Simulation summary

1. chalcopyrite As2SiZn, -1% biaxial strain parallel to (100): mBJ conduction-band effective mass 0.38 m_0
2. Ag2Br3Cl3Cs2 (Fmm2, no. 42): r²SCAN+D3(BJ) (remark: doubtful: it includes the strain energy of another functional's geometry) formation enthalpy -1.32 eV atom⁻¹
3. Ge2Pd3Pt2Si3 (P3m1, no. 156), at 2.5 GPa: PBEsol average volume per atom 16.3 Å^3/atom
4. Ba2LaO6Sb (R-3, no. 148): vdW-DF-C09 elastic constant C11 171.2 GPa, elastic constant C12 135.9 GPa, elastic constant C13 87.83 GPa, elastic constant C33 176.8 GPa, elastic constant C44 22.48 GPa
5. GaN2Sc (R-3m, no. 166), constrained to the ScAlN2 lattice: rev-vdW-DF2 computed Eg^dir 2.852 eV
6. CNNbV (P3m1, no. 156), (11-20) plane strained biaxially by +3%, remaining dimensions unchanged: PW91 computed electronic band gap 0.00 eV
7. MoSeTe (P6_3mc, no. 186), at 8 GPa: rev-vdW-DF2 cell length a 3.324 Å, c 12.68 Å, ρ 8.281 g/cm³, mean nearest-neighbour distance 2.576 Å, shortest Mo–neighbor distance in the first coordination shell 2.518 Å, maximum distance from Mo to its first-shell neighbors 2.692 Å
8. O4SiTi (F-43m, no. 216): PBEsol formation enthalpy -2.87 eV atom⁻¹
9. BiS3Sb, two-dimensional (2D) nanosheet: HSE06@PBE electron affinity χ 4.69 eV
10. AgCu2Sn (Pmmn): PBE average volume per atom 16.3 Å^3/atom
11. C6Si5Sn (C2, no. 5), at 5 GPa: GFN1-xTB (tight binding) (remark: doubtful) conduction-band effective mass 0.43 m_0
12. GeS, sheet: PBEsol (remark: doubtful) lattice parameter b 3.991 Å
13. Mn3PtZn4 (Cmmm): SevenNet-l3i5 (machine-learned potential) average volume per atom 13.9 Å^3/atom
14. O6SnSr2Zr (I4/m, no. 87), +0.75% biaxial strain parallel to (001): vdW-DF-cx conduction-band effective mass 0.49 m_0
15. FeCo2CSn (P4/mmm), -0.75% biaxial strain in the (001) plane: PBE cell length a 3.811 Å, c 3.916 Å, ρ 8.889 g/cm³, mean nearest-neighbour distance 2.074 Å, shortest Fe–neighbor distance in the first coordination shell 1.958 Å, maximum distance from Fe to its first-shell neighbors 1.958 Å
16. La2NiS6Ti (Fm-3m, no. 225): MACE-MPA-0 (machine-learned potential) average volume per atom 20.3 Å^3/atom
17. InAlO3 (R32), -1.5% uniaxial strain along [1-100]: PBEsol average volume per atom 10.5 Å^3/atom
18. zinc-blende SiGe (F-43m), -1.6% biaxial strain in the (110) plane: MS2 strain energy Es 7.308 meV per atom, ⟨σ∥⟩ (tension positive) -3.387 GPa
19. Na2Te (P6_3/mmc, no. 194): PBE cell length a 5.231 Å, c 7.174 Å, ρ 3.392 g/cm³, mean nearest-neighbour distance 3.184 Å, minimum distance from Na to any other atom 3.020 Å; vs measured: Na2Te (Fm-3m): density = 2.9 g/cm³
20. Sn5S3Se7 (P3m1): r²SCAN+D3(BJ) formation enthalpy -0.47 eV atom⁻¹
21. RePBr (P-6m2): LDA N(E) within ~0.2 eV of EF 0.905 states/eV per atom
22. Ge3SiC (R3m): GFN1-xTB (tight binding) Voigt–Reuss–Hill shear modulus 26.18 GPa, Hill-averaged Young's modulus 71.23 GPa, elastic constant C11 108.4 GPa, elastic constant C12 82.75 GPa, elastic constant C13 52.67 GPa, elastic constant C33 178.8 GPa
23. Pb7S4Se3 (R3m, no. 160): PBE formation enthalpy -0.63 eV atom⁻¹
24. AuCu4Pd3 (Pmm2, no. 25), uniaxial [001] strain of -1%: PET-OMat-S (machine-learned potential) average volume per atom 13.9 Å^3/atom
25. Cu6TaNbTe8 (P-42m): PET-MAD-S 1.6 (machine-learned potential) average volume per atom 26.5 Å^3/atom
26. MgO2Sn (P4mm, no. 99): LDA average volume per atom 15.2 Å^3/atom
27. Pb2Si3C3Sn2 (P3m1): rev-vdW-DF2 cell length a 3.242 Å, c 20.62 Å, ρ 6.830 g/cm³, mean nearest-neighbour distance 2.187 Å
28. Bi2Te3, two-dimensional (2D) nanosheet: HSE06@PBE computed Eg^dir 1.819 eV
29. GeHf2O8Zr (Pmm2, no. 25): revTPSS (remark: doubtful: it includes the strain energy of another functional's geometry) formation enthalpy -2.91 eV atom⁻¹
30. Cu2O3Sr (Cmmm, no. 65): PBE average volume per atom 13.6 Å^3/atom
31. NaFeAs (P4/nmm), -2% biaxial strain in the (001) plane: PBE (remark: doubtful) N(E) within ~0.2 eV of EF 0.613 states/eV per atom
32. BaCo2F7Na (Imma, no. 74): PBE+U formation enthalpy -2.97 eV atom⁻¹